First-principles data

CaCd3Zn2S6 (space group No. 156) by PET-MAD-S 1.6 (machine-learned potential) (remark: without LO-TO splitting) -> maximum zone-center phonon frequency (no LO-TO splitting) 369 cm^-1
Ga4TeSeS2 (space group P3m1) by rVV10 (remark: without LO-TO splitting) -> maximum zone-center phonon frequency (no LO-TO splitting) 301 cm^-1
MgZnO2 (space group No. 123) by DFT-LDA (remark: without LO-TO splitting) -> maximum zone-center phonon frequency (no LO-TO splitting) 517 cm^-1
magnesium iodide, two-dimensional (2D) nanosheet, uniaxial ΔL/L_0 = +1.6% along the in-plane direction orthogonal to a shortest lattice vector by vdW-DF-cx (remark: without LO-TO splitting) -> maximum zone-center phonon frequency (no LO-TO splitting) 302 cm^-1
Cd2SSe (space group No. 160) by DFT (r2SCAN) (remark: without LO-TO splitting) -> maximum zone-center phonon frequency (no LO-TO splitting) 263 cm^-1
AuSiAs (space group F-43m) by DFT (PBE) (remark: without LO-TO splitting) -> maximum zone-center phonon frequency (no LO-TO splitting) 163 cm^-1
MoTa2 (space group P-3m1), on the lattice of NbTa2 by PET-OMat-S (machine-learned potential) (remark: without LO-TO splitting) -> maximum zone-center phonon frequency (no LO-TO splitting) 170 cm^-1
TaW4C5 (space group No. 187) by MACE-MPA-0 (machine-learned potential) (remark: without LO-TO splitting) -> maximum zone-center phonon frequency (no LO-TO splitting) 636 cm^-1